Computed values

| Crystal | Symmetry | Case | Functional | Remark | Result |
|---|---|---|---|---|---|
| a-InGaZnO (In:Ga:Zn = 3:1:1) with one O atom replaced by F | - | - | r²SCAN | a learned potential made the glass; not checked against measurements; the sites that gave a value needn't be typical; some of the neutral vacancies are shallow in r2SCAN, and may ionise in a larger cell | standard deviation over sites of the Fermi level, counted upwards from the conduction band minimum, at which the ion takes two electrons and parts into a neutral O vacancy and a distant ion (charge +1) 0.28 eV |
| Ru2Al3 | I4/mmm, No. 139 | free-standing 1.21 nm diameter [110] nanowire, 37 atoms/cell, cell formula Al22Ru15 | r²SCAN | - | fractional coordination loss 1 − ⟨Z⟩/Z_bulk of the ideal cut (neighbors within 3.18 Å) 22 %; undercoordinated atom fraction (as cut, before relaxation) 68 % |
| amorphous gallium zinc oxide with an atomic Ga:Zn ratio of 1:2 | - | Zn atom (bonded to 4 O; 3.27 Å from the defect) at an O vacancy holding two H (charge 0; as two H on metals; the missing O was bonded to 1 Ga and 3 Zn; nearest metals Ga at 1.8 Å, Zn at 2.1 Å, Zn at 2.2 Å, Zn at 3.1 Å and Zn at 3.2 Å) | r²SCAN | not checked against measurements; a learned potential made the glass; includes a lasting rearrangement of the glass; with the core hole its sign may differ | initial-state Zn 1s core-level binding energy shift relative to the Zn average in the defect-free film 0.34 eV; change in the atom's initial-state Zn 1s binding energy on introducing the defect 0.25 eV |
| amorphous In-Ga-Zn oxide (In:Ga:Zn = 1:1:2) | - | O atom (bonded to 1 In, 1 Ga and 2 Zn; 3.03 Å from the defect) at an O vacancy (charge +2; the missing O was bonded to 4 In; nearest metals In at 2.3 Å, In at 2.4 Å, In at 2.4 Å, Zn at 2.8 Å and In at 3.3 Å) | r²SCAN | such values missed their lab check; a learned potential made the glass; includes a lasting rearrangement of the glass | electric quadrupole coupling constant C_Q of the O-17 nucleus -3.18 MHz; EFG asymmetry parameter η 0.57 |
| amorphous In-Ga-Zn oxide (In:Ga:Zn = 1:3:6) | - | Ga atom (bonded to 4 O; 3.87 Å from the defect) at an O vacancy with one H 2.5 Å away (charge -1; as H on metal; the missing O was bonded to 1 Ga and 2 Zn; the metals nearest to the vacant site are Zn at 1.3 Å, Ga at 1.7 Å, Ga at 2.8 Å, Zn at 2.9 Å and Zn at 3.4 Å) | r²SCAN | such values missed their lab check; a learned potential made the glass; metals trap two of the electrons, and in HSE06 such forms are almost never as stable as charge +1; the sign means little, as η is near 1 | ⁷¹Ga quadrupolar coupling constant C_Q -16.7 MHz; EFG asymmetry parameter η 0.98 |
| reaction Ir(C2H4)2(acac)* → Ir(C2H4)(acac)* + C2H4* on Ir(100) | - | acac: acetylacetonate | RPBE//rev-vdW-DF2 | this method puts whole depositions too far uphill | energy of reaction with all species adsorbed separately -1.39 eV |
| [Sb(C3H2O4)(OH)4]⁻ in aqueous solution | - | octahedral, singlet, ligand bound by 2 carboxyl O; ligand, in any protonation state: malonate | ωB97M-V/SMD//B3LYP-D4 with no outer waters | - | intrinsic atomic orbital (IAO) charge of the Sb atom 2.40 e; IAO charge of malonate -1.31 e; average IAO charge per hydroxide ligand -0.52 e; q_IAO(most positive H) 0.405 e |
| a-In–Ga–Zn–O with cation ratio In:Ga:Zn = 1:4:1 | - | Zn atom (bonded to 5 O; to 4 O without the defect; 2.57 Å from the defect) at an O vacancy holding one H (charge -1; as H on metal; the missing O was bonded to 2 Ga; nearest metals Ga at 1.9 Å, Ga at 2.3 Å, Zn at 2.6 Å, Ga at 2.9 Å and Zn at 3.0 Å) | HSE06 on r2SCAN geometries | such values missed their lab check; a learned potential made the glass; metals trap two of the electrons, and in HSE06 such forms are almost never as stable as charge +1 | ⁶⁷Zn NQCC (C_Q) 23.7 MHz |
| rutile germanium oxide | - | Au interstitial | HSE06 | a lower state may be missing; this method missed its lab check | lowest thermodynamically stable charge state 0.00 e |
| germanium vacancy close to the Ge(001)/GeO2 interface | - | interface 1, 7.9 Å deep in Ge, site with Ge coordination number 4, μe at the VBM of Ge, Ge as the atomic reservoir | HISS | one site in one model; not checked against measurements | formation energy, charge state 0 3.77 eV |
| Tm-doped m-Hf0.5Zr0.5O2 (P21/c), 12.5 cat% Tm, with 3.12% compensating O vacancies | - | zero pressure, one Hf14Zr14Tm4O62 SQS | HSE06 | not checked against measurements | shortest cell edge in the pseudocubic setting 5.178 Å; intermediate pseudocubic lattice parameter 5.205 Å; longest pseudocubic lattice parameter 5.331 Å |
| fluorinated bixbyite In2O3(111), with 3.4 F per nm² | - | ligand transfer F* + SiCl2(CH3)2 → Cl* + SiFCl(CH3)2, which hands Cl to a top In atom (originally bonded to 3 O and 3 F), 1.78 nm² cell | ωB97M-V//r2SCAN+rVV10 | not checked against measurements | lowest bound-state energy found, referenced to the separated reactants -2.04 eV; reaction energy from the most stable bound state found to the separated products 0.95 eV |